Calculated properties

* monoclinic NbMoGeAs3 in Cm: r2SCAN density 7.65 g/cm³, energy above competing phases 33 meV/atom, cohesive energy 4.47 eV/atom, states at Fermi level 0.03 per eV per atom
* cubic TiNb3 in Fm-3m: r2SCAN density 7.60 g/cm³, energy above competing phases 43 meV/atom, cohesive energy 5.95 eV/atom, states at Fermi level 1.44 per eV per atom
* hexagonal ScZr2 in P63/mmc: r2SCAN density 5.28 g/cm³, cohesive energy 5.12 eV/atom, states at Fermi level 1.167 per eV per atom
* trigonal Ti2Tc5Ge2 in P3m1: PBEsol density 9.61 g/cm³, energy above competing phases 54 meV/atom, states at Fermi level 0.96 per eV per atom
* monoclinic SnSb2Te4 in P2/m: r2SCAN+rVV10 density 6.20 g/cm³, energy above competing phases 39 meV/atom, cohesive energy 2.86 eV/atom, states at Fermi level 0.02 per eV per atom; vs measured: SnSb2Te4 (trigonal, R-3m): density = 6.493 g/cm³ (calculated from lattice parameters)
* cubic FeIr7 in Fm-3m: r2SCAN density 20.66 g/cm³, energy above competing phases -22 meV/atom, states at Fermi level 0.74 per eV per atom
* cubic HoS in Fm-3m: r2SCAN density 7.98 g/cm³, energy above competing phases -27 meV/atom, states at Fermi level 0.42 per eV per atom
* BaLa3LuSi3O13 in P63: r2SCAN density 5.81 g/cm³, energy above competing phases 6 meV/atom, cohesive energy 6.82 eV/atom
* tetragonal CaCu2Si2 in I4/mmm: r2SCAN density 4.62 g/cm³, energy above competing phases -35 meV/atom, cohesive energy 4.27 eV/atom, states at Fermi level 0.29 per eV per atom
* orthorhombic TaNi2Te2 in Pnma: r2SCAN density 8.84 g/cm³, energy above competing phases 12 meV/atom, cohesive energy 4.75 eV/atom, states at Fermi level 0.48 per eV per atom
* Ag2Ru3Te6S in Pm: r2SCAN density 8.20 g/cm³, energy above competing phases 101 meV/atom, cohesive energy 3.70 eV/atom, states at Fermi level 0.09 per eV per atom
* ThHfO4 in I41/a: r2SCAN density 9.78 g/cm³, cohesive energy 7.87 eV/atom